Simulation summary

V3TaP2 (I4mm) by GGA-PBEsol -> average volume per atom 13 Å3/atom
CuPd6Pt (Fm-3m) by r²SCAN+SOC -> electronic density of states near the Fermi level (within about 0.2 eV) 1.342 states/eV per atom
SbTeSe4 (P2/m) by r²SCAN -> ΔE_f 0.0 eV/atom
Nb4N5 (I4/m), +0.8% equibiaxial strain in (001) by PET-MAD-S 1.6 (machine-learned potential) -> softest optical mode frequency at q = 0 (negative if unstable) 112.4 cm⁻¹
Sc2Te2O6ClF (Pm) by SevenNet-l3i5+D3(BJ) (machine-learned potential) -> softest optical mode frequency at q = 0 (negative if unstable) 35.37 cm⁻¹
Al2O3 (Cmc21) by GGA-PBEsol -> softest optical mode frequency at q = 0 (negative if unstable) 152.7 cm⁻¹, direction-averaged lattice contribution to the thermal conductivity at 300 K 25.68 W/(m K), mean κ_lat of the monoisotopic crystal at T = 300 K 25.72 W/(m K); vs expt.: Al2O3 (alumina): thermal conductivity = 30 W/(m K) (ceramic, 298 K)
NaGdSe2 (R-3m), -0.8% biaxial strain in the (0001) plane by HSE06 -> largest atomic spin magnetic moment 7.034 μB, strain energy per atom 1.030 meV atom⁻¹, avg. in-plane stress (+ = tension) -0.798 GPa
AlRuTa2 (Immm), lattice parameters set to Mo2RuAl values by MS2 -> electronic density of states near the Fermi level (within about 0.2 eV) 0.619 states/eV per atom, average v_F 4.231 10⁵ m/s
La3O2S (P-3m1) by GGA-PBEsol -> softest optical mode frequency at q = 0 (negative if unstable) 92.91 cm⁻¹, 300 K lattice-scattering resistivity in the basal plane 26.90 μΩ cm, c-axis electron-phonon resistivity at 300 K 18.16 μΩ cm, λ 0.386, electron mean free path at 300 K 7.815 nm
Ag3Sc2InSe6 (C2/m) by GGA-PBEsol -> average volume per atom 26 Å3/atom
Al6N3PAs2 (P31m) by GGA-PBEsol -> θ_D from elastic constants 498.4 K
Ta2HfW3 (Cmmm) by GGA-PBEsol -> ΔE_f 0.0 eV/atom
Al4SeS3 (Cm) by r²SCAN+D3(BJ) -> ΔE_f -1.0 eV/atom
Fe2Na2OTe2 (I4/mmm) by PBEsol+DMFT -> maximum PM-phase persistent d-shell moment 3.405 μB, maximum instantaneous local moment of a d shell 3.468 μB
ZnCuYLa (F-43m) by SOGGA -> K_0 62 GPa
Ba2PbS3 (P-3m1) by WC -> average volume per atom 30 Å3/atom
Pd4W (R-3m) by HSE06 -> electronic density of states near the Fermi level (within about 0.2 eV) 0.747 states/eV per atom
Hf3Ba4O10 (I4/mmm) by OFR2 -> m_e* 0.50 m0
AgYSe2 (Pmm2) by PBE0 (remark: doubtful: the step to a band edge, which was taken from another method's bands, may not hold here) -> calculated band gap E_g 1.3 eV
Sn3Ge2Si3 (P3m1), under 1.5 GPa pressure by r²SCAN -> electronic density of states near the Fermi level (within about 0.2 eV) 0.148 states/eV per atom
B7N6P (R3m) by LDA -> electronic density of states near the Fermi level (within about 0.4 eV) 0.058 states/eV per atom
Sn6GeSi3 (R3m) by HSE12 -> average volume per atom 29 Å3/atom
Zn2MgO3 (P63mc) by r²SCAN (remark: without LO-TO splitting) -> top zone-centre optical mode 644 cm⁻¹
L12 AlFe3 (Pm-3m) by PBEsol+SOC -> electronic density of states near the Fermi level (within about 0.4 eV) 0.712 states/eV per atom, largest atomic spin magnetic moment 2.327 μB, maximum on-site orbital magnetic moment (absolute value) 0.061 μB; vs expt.: AlFe3 (bcc, CsCl superlattice): ordered moment = 2.14 μB (for Fe, Fe II site)
L12 Cu3Fe by r²SCAN (remark: not the ground state; without LO-TO splitting) -> top zone-centre optical mode 252 cm⁻¹
InSrN (P4/nmm) by WC (remark: doubtful: it includes the strain energy of another functional's geometry) -> ΔE_f -0.6 eV/atom
ScCdSe2 (R-3m) by GGA-PBEsol -> θ_D from elastic constants 264.3 K
GeCu2O4 (Fddd), +1% biaxial strain in the (110) plane by r²SCAN -> calculated E_g (direct) 1.592 eV
Mg2CdTe3 (Cc) by r²SCAN -> average ε_∞ 5.641, orientationally averaged refractive index in the long-wavelength limit 2.375
Ti4C5 (I4/m) by TM -> electronic density of states near the Fermi level (within about 0.2 eV) 0.381 states/eV per atom
CuCd2Pt3 (P-3m1) by GGA-PBEsol -> ΔE_f -0.1 eV/atom
Rh2SrB2N (I4/mmm) by optB88-vdW -> K_0 175 GPa